{"compound": "LaPrAl2O6", "space_group": "Pmma", "method": "DFT-r2SCAN", "formation energy [eV per atom]": -3.58}
{"compound": "Gd4MgMnCr2O12", "space_group": "#2", "method": "DFT-PBEsol", "formation energy [eV per atom]": -2.86}
{"compound": "manganese tungsten oxide Mn6WO12", "space_group": "#148", "method": "DFT-r2SCAN", "formation energy [eV per atom]": -2.08}
{"compound": "dysprosium zirconium nitride DyZr3N2", "space_group": "#166", "method": "DFT-r2SCAN", "formation energy [eV per atom]": -1.25}
{"compound": "Ru3Rh", "space_group": "P63/mmc", "method": "DFT-r2SCAN", "formation energy [eV per atom]": 0.04}
{"compound": "zinc gallium germanide Zn2Ga3Ge2", "space_group": "#166", "system": "NSP calculation", "method": "DFT-r2SCAN", "formation energy [eV per atom]": 0.05}
{"compound": "lanthanum ruthenium fluoride LaRuF7", "space_group": "#14", "method": "r²SCAN+rVV10", "formation energy [eV per atom]": -2.99}
{"compound": "boron subphosphide (B6P)", "space_group": "#166", "method": "DFT-r2SCAN", "formation energy [eV per atom]": -0.33, "experiment": "formation enthalpy = -129.7 kJ/mol (298 K, from white phosphorus; uncertainty up to 25 kcal/mol; assumed Debye temperature used, vapour equilibrium)"}
{"compound": "cesium rubidium mercury sulfide Cs2Rb2HgS2", "space_group": "#166", "method": "r²SCAN+rVV10", "formation energy [eV per atom]": -1.03}
{"compound": "chromium titanium oxide CrTiO4", "space_group": "#88", "method": "r²SCAN+U", "formation energy [eV per atom]": -2.64}
{"compound": "BaGa2GeTe5", "space_group": "#82", "method": "DFT-r2SCAN", "formation energy [eV per atom]": -0.63}
{"compound": "strontium indium nitride Sr2In3N2", "space_group": "#59", "method": "DFT-r2SCAN", "formation energy [eV per atom]": -0.49}
{"compound": "intermetallic TiMo3Sn2", "space_group": "#12", "method": "DFT-r2SCAN", "formation energy [eV per atom]": -0.10}
{"compound": "palladium sulfide Pd2S", "space_group": "#18", "system": "NSP calculation", "method": "r²SCAN+rVV10", "formation energy [eV per atom]": -0.28}
{"compound": "vanadium iron boride VFe2B4", "space_group": "#71", "method": "DFT-r2SCAN", "formation energy [eV per atom]": -0.49}
{"compound": "In2GeSe5", "space_group": "C2221", "method": "r²SCAN+rVV10", "formation energy [eV per atom]": -0.51}
{"compound": "V2Co3RhGa2", "space_group": "Pn-3m", "method": "DFT-r2SCAN", "formation energy [eV per atom]": -0.36}
{"compound": "carbon nitride (C3N4)", "space_group": "#176", "method": "r²SCAN+rVV10", "formation energy [eV per atom]": 0.43}
{"compound": "Cu2RuWO6", "space_group": "P-1", "method": "DFT-r2SCAN", "formation energy [eV per atom]": -1.37}
{"compound": "indium vanadium oxide InVO3", "space_group": "#186", "method": "r²SCAN+U", "formation energy [eV per atom]": -2.14}
{"compound": "yttrium copper oxide YCu3O6", "space_group": "#164", "method": "DFT-r2SCAN", "formation energy [eV per atom]": -1.36}
{"compound": "cotunnite-type titanium dioxide", "space_group": "#62", "method": "DFT-r2SCAN", "formation energy [eV per atom]": -3.06, "experiment": "TiO2 (phase not stated): formation enthalpy = -939.7 kJ/mol (298.15 K)"}
{"compound": "yttrium zinc germanide YZn4Ge2", "space_group": "#136", "method": "DFT-r2SCAN", "formation energy [eV per atom]": -0.27}
{"compound": "magnesium zinc beryllium telluride MgZn2Be2Te5", "space_group": "#1", "method": "r²SCAN+rVV10", "formation energy [eV per atom]": -0.58}
{"compound": "yttrium chromium molybdenum oxide YCr2Mo5O12", "space_group": "#146", "method": "r²SCAN+U", "formation energy [eV per atom]": -2.25}
{"compound": "Cr2Si5O12", "space_group": "#5", "method": "r²SCAN+U", "formation energy [eV per atom]": -2.80}
{"compound": "Hf4Zr3N", "space_group": "P63/m", "method": "DFT-r2SCAN", "formation energy [eV per atom]": -0.51}
{"compound": "SiTe2Se2", "space_group": "#29", "method": "r²SCAN+rVV10", "formation energy [eV per atom]": -0.27}
{"compound": "intermetallic ZrAuAl", "space_group": "#216", "method": "DFT-r2SCAN", "formation energy [eV per atom]": -0.66}
{"compound": "SrC2-II", "space_group": "C2/c", "method": "r²SCAN+rVV10", "formation energy [eV per atom]": -0.14, "experiment": "SrC2 (I4/mmm): formation enthalpy = -18 kcal/mol (298 K)"}
{"compound": "intermetallic Cu2TaAl", "space_group": "#8", "system": "NSP calculation", "method": "DFT-r2SCAN", "formation energy [eV per atom]": -0.19}
{"compound": "silver zinc indium selenide AgZn2InSe4", "space_group": "#121", "method": "r²SCAN+rVV10", "formation energy [eV per atom]": -0.65}